First-principles data

Q: What does DFT (PBE) give for Li2MgC2O6 (R-3, No. 148)?
A: The hole eff. mass (directional harmonic avg.) is 4.697 m0, the elastic constant C11 is 168.4 GPa, the elastic constant C12 is 24.24 GPa, the elastic constant C13 is -11.71 GPa, the elastic constant C33 is 62.34 GPa and the elastic constant C44 is 0.78 GPa.